Task: estimate the r2SCAN+rVV10 result for In(CH3)3 on bare Pt(111) (coverage 0.94 per nm², reacted: split into InCH3 (on Pt) and 2 × CH3 (on Pt), 2 In-C bonds opened).
Answer: shortest bond length between an In atom of the adsorbate and an Pt atom of the surface 2.62 angstrom and shortest bond length between an C atom of the adsorbate and an Pt atom of the surface 2.05 angstrom